{"compound": "a-SiCN:H (39 at.% H, Si₃₆N₂₂C₂₈H₅₄)", "system": "reaction Si-CH3 + HF → Si-F + CH4 of one molecule with one Si-CH3 bond, at one 1.87 Å bond picked as typical, with the attacked Si bonded to 1 H and 3 C, and the leaving C to 3 H and 1 Si at angles of 105°, 113° and 114° to the bond, at the transition state", "method": "r2SCAN+rVV10", "remark": "the glass is a bond-switching model", "Bader charge of the attacked Si [e]": 2.74, "Bader charge of the leaving C [e]": -0.59, "Bader charge of the molecule's F [e]": -0.79, "Bader charge of the transferred H [e]": 0.37}